compound & case & functional & remark & ¹⁸³W Fermi contact coupling a$_{iso}$ [MHz] \\
\hline
m-HfO$_2$ & substitutional tungsten on the hafnium site adjacent to an oxygen vacancy, charge 0, spin 1, on the O site with 4 Hf at a mean 2.20 Å, about C1 symmetry, nucleus: W with 6 O at 2.06 to 2.19 Å, part of the defect and with the most spin & DD-PBE0 on HSE06 geometries & transition-metal guests' couplings missed their lab check; much of the isotropic part may be the PAW potential's error; the PAW potential made test molecules' isotropic parts too large; the orbital term is left out, and may be large; the isotropic part lacks core polarization & -164 \\